Within rev-vdW-DF2, CrPTe3 (C2/m) (+2% biaxial strain in the (001) plane) is found to have a DOS near EF (about ±0.2 eV) of 0.381 states/eV per atom, a spin polarisation of the electronic states near the Fermi level of -5.78 %, a max. atomic spin moment ms of 2.823 μ_B, a strain energy of 6.100 meV atom⁻¹ and a half-trace of the in-plane stress tensor (compression negative) of 1.714 GPa. Rh₅Pt₄ (I4/mmm, #139) (-0.75% strain applied along the [110] axis) was studied in DFT-PBEsol, where its DOS near EF (about ±0.2 eV) equals 1.699 states/eV per atom, its strain energy equals 0.712 meV atom⁻¹ and its σ_uniaxial (tensile > 0) equals -2.066 GPa. ZnSc₂GeO₆ (P4/mmm, #123) (fixed ZnIn₂GeO₆ cell) was studied in DFT-r2SCAN, where its DOS near EF (about ±0.2 eV) equals 0.140 states/eV per atom. Mo₈Cr (I4/mmm, #139) was studied in BEEF-vdW, where its DOS near EF (about ±0.2 eV) equals 0.657 states/eV per atom. Within HSE12, MoRu₂Ni (P4/mmm, #123) is found to have a DOS near EF (about ±0.2 eV) of 0.333 states/eV per atom and an average Fermi velocity of 8.276 10⁵ m/s. Within rSCAN, CaYB2Se6 (R-3) (remark: doubtful: the average over energy may be far from the value at the Fermi level itself, and can even change the other way) is found to have a DOS near EF (about ±0.2 eV) of 0.705 states/eV per atom. Within HISS, Rh₂CoPtAl₄ (R3̄m, #166) (under biaxial strain of +2% in the (0001) plane) is found to have a DOS near EF (about ±0.2 eV) of 0.142 states/eV per atom, a spin polarisation of the electronic states near the Fermi level of 27.68 % and a max. atomic spin moment ms of 1.709 μ_B. YNiAl₄Si₂ (R3̄m, #166) was studied in DFT-r2SCAN, where its DOS near EF (about ±0.2 eV) equals 0.205 states/eV per atom. Pd₂AgCu₂In (P6̄m2, #187) was studied in DFT-r2SCAN, where its DOS near EF (about ±0.2 eV) equals 0.334 states/eV per atom. AlPS₂ (P2/c, #13) was studied in DFT-HSE06, where its DOS near EF (about ±0.2 eV) equals 0.147 states/eV per atom. Within MS2, Y₂Hf₂Rh₃ (R3̄m, #166) is found to have a DOS near EF (about ±0.2 eV) of 0.560 states/eV per atom. Within DFT-r2SCAN, molybdenum phosphide (MoP) (P6₃/mmc, #194) is found to have a DOS near EF (about ±0.2 eV) of 0.405 states/eV per atom and an average Fermi velocity of 6.109 10⁵ m/s. Au₇Cu (Cmmm, #65) was studied in r2SCAN-L, where its DOS near EF (about ±0.2 eV) equals 0.259 states/eV per atom. NbRh₆Ga (P4/mmm, #123) was studied in r2SCAN-L, where its DOS near EF (about ±0.2 eV) equals 0.689 states/eV per atom. Within MS2, InAlSe₂ (R3̄m, #166) is found to have a DOS near EF (about ±0.2 eV) of 0.091 states/eV per atom. Within rSCAN, Mg₄Ni₃In (P4/mmm, #123) is found to have a DOS near EF (about ±0.2 eV) of 0.444 states/eV per atom. Within DFT-r2SCAN, a 2D slab of ZrReS₄ (fixed MoReS₄ cell) is found to have a DOS near EF (about ±0.2 eV) of 0.337 states/eV per atom. Within LDA (VWN), MgZr₄N₅ (Immm, #71) is found to have a DOS near EF (about ±0.2 eV) of 0.251 states/eV per atom. 1T-platinum diselenide (under uniaxial strain of +1% in the [112̄0] direction, other dimensions fixed) was studied in r2SCAN+rVV10, where its DOS near EF (about ±0.2 eV) equals 0.160 states/eV per atom and its average Fermi velocity equals 3.455 10⁵ m/s. Within HSE12s, Co3IrGe4 (C2/m) is found to have a DOS near EF (about ±0.2 eV) of 0.253 states/eV per atom. Cu₂ZnGeSTe₃ (Cm, #8) (under biaxial strain of +2.4% in the (001) plane, other dimensions fixed) was studied in DFT-r2SCAN, where its DOS near EF (about ±0.2 eV) equals 0.054 states/eV per atom, its strain energy equals 10.55 meV atom⁻¹ and its half-trace of the in-plane stress tensor (compression negative) equals 2.767 GPa. TaCoAl5 (P4/mmm) was studied in DFT-PBEsol, where its DOS near EF (about ±0.2 eV) equals 0.488 states/eV per atom. Within DFT-PBEsol, erbium phosphide (ErP) (P6₃/mmc, #194) is found to have a DOS near EF (about ±0.2 eV) of 3.468 states/eV per atom, an average Fermi velocity of 0.566 10⁵ m/s and a spin polarisation of the electronic states near the Fermi level of -92.57 %. Within MS-PBEl, LaMn₂GeSi (I4mm, #107) (under biaxial strain of +0.5% in the (001) plane) is found to have a DOS near EF (about ±0.2 eV) of 0.615 states/eV per atom, a spin polarisation of the electronic states near the Fermi level of -47.69 %, a max. atomic spin moment ms of 2.378 μ_B, a strain energy of 0.410 meV atom⁻¹ and a half-trace of the in-plane stress tensor (compression negative) of 1.075 GPa.